Calculated properties

K2BeSiSe4 (space group I-42m) was studied in r²SCAN, where its heat of formation equals -1.04 eV atom⁻¹. Within r2SCAN+rVV10, tetragonal Ba5 H2 I4 O2 (space group P4̄) is found to have a total magnetic moment per atom of 0.00 μB per atom. Within r²SCAN, Rb2ZrO3 (space group Cmc21) is found to have a m_h* along the heaviest direction of 38.11 m₀, a VB1–VB2 splitting at the VBM of 0.04 eV, a minimum energy separation to the next conduction band for states near the CBM of 1.63 eV and a minimum splitting between the top two valence bands near the VBM of 0.00 eV. Within r2SCAN+rVV10, Pd3Pb2Se2 (space group R-3m) is found to have a bandwidth of hyperbolic dispersion of 0.00 eV, a CIE 1976 a,b chroma of 1, a CIELAB lightness of 75, a CIELAB a* of -1, a CIE 1976 colour parameter b* of 0.00 and a minimum plasma energy over polarizations of 2.17 eV. Within PBE+D3, monoclinic Br2 Cl1 Sb1 (space group Cc) is found to have an electron band mass of 0.74 m₀. tetragonal Cd2 Se4 Sn1 (space group P4̄2m) was studied in a fit to the RPA's screening (on r2SCAN's bands), where its screening parameter equals 1.18 Å⁻¹. hexagonal Cu1 Rb1 Se1 (space group P6₃/mmc) was studied in HSE06, where its computed minimum direct band gap equals 1.23 eV, its calculated density equals 4.74 g/cc and its energy relative to competing phases equals 40 meV atom⁻¹. rhombohedral C1 Fe3 Zn1 (space group R3̄m) was studied in r²SCAN, where its total magnetic moment per atom equals 0.00 μB per atom.